Q: What does LDA give for a (111) slab of IrSi$_{2}$ in #225 (slab thickness = 16.4 Å)?
A: The E$_{vac}$ − E$_{F}$ is 5.17 eV.

Q: What does PBEsol give for a (11-20) slab of CoCuAl$_{3}$ in #156 (slab thickness = 6.1 Å)?
A: The E$_{vac}$ − E$_{F}$ is 4.73 eV.

Q: What does r2SCAN give for a (101) slab of gamma-TiAl in #123 (slab thickness = 4.6 Å)?
A: The E$_{vac}$ − E$_{F}$ is 4.39 eV.

Task: estimate the PBE result for the (100) surface of TaWSi4 in C2/m (8.0 Å film).
Answer: E$_{vac}$ − E$_{F}$ 4.32 eV

Q: What does PBE give for a two-dimensional (2D) nanosheet of MnPSe$_{3}$ (remark: not the ground state)?
A: The E$_{vac}$ − E$_{F}$ is 4.93 eV.

Task: estimate the PBE result for Cl$_{\mathrm{Se}}$ (next to 1 Hf and 2 Ta) in a sheet of HfTaSe$_{4}$ (with 4.17% chlorine and -3% equibiaxial strain in the sheet plane).
Answer: E$_{vac}$ − E$_{F}$ 5.01 eV

Task: estimate the LDA result for a (111) slab of bcc Ta (slab thickness = 10.4 Å).
Answer: E$_{vac}$ − E$_{F}$ 4.12 eV
When it is measured, the work function is 4 eV (single crystal, (111) face, linear temperature fit extrapolated to 0 K, thermionic emission).

Task: estimate the LDA result for a (10-10) slab of MgSiP$_{2}$ in #166 (slab thickness = 7.1 Å).
Answer: E$_{vac}$ − E$_{F}$ 4.88 eV